First-principles data

CuAl3Te5 (space group P1), interstitial H; r2SCAN; binding energy of one added H atom: -1.17 eV; volume that one added H atom takes up: 7.5 Å³; change of the cell's net moment with one H atom added: 0.77 μB